DFT results

[rev-vdW-DF2] YHfInGa [F-43m]: density of states within about 0.2 eV of the Fermi level = 0.986 states/eV per atom, mean Fermi velocity = 3.627 10⁵ m/s
[DFT (PBEsol)] Be2Mg2Se3Te [R3m], +2% uniaxial strain along [1-100], other dimensions held: calculated smallest direct gap = 0.974 eV
[LDA+SOC] Mg2Hg2SSe3 [P3m1] (remark: without LO-TO splitting): top optical phonon = 351 cm⁻¹
[rVV10+SOC] PbCdSe2 [P-4m2]: lowest optical phonon at the zone centre (negative if imaginary) = -27.30 cm⁻¹
[DFT (PBEsol)] Cs2PbCl2At2 [I4/mmm], at 1.5 GPa: volume = 40.2 Å³ per atom
[DFT (PBEsol)] BaCaMg2 [P4/mmm]: density = 2.724 g/cm³, mean distance to the nearest neighbour = 3.552 Å, lattice constant a = 5.891 Å, lattice constant c = 3.971 Å, mean distance from the Ca site to its 8 nearest neighbours = 3.552 Å
[SCAN+rVV10] CsBr [P63/mmc], started as wurtzite: volume = 58.8 Å³ per atom
[DFT (PBEsol)] PdNiSi2 [P4/mmm], same cell size and shape as PdNiGa2: resistivity times mean free path, ρλ (in the basal plane) = 8.665 10⁻¹⁶ Ω m², resistivity times mean free path, ρλ (along c) = 9.809 10⁻¹⁶ Ω m²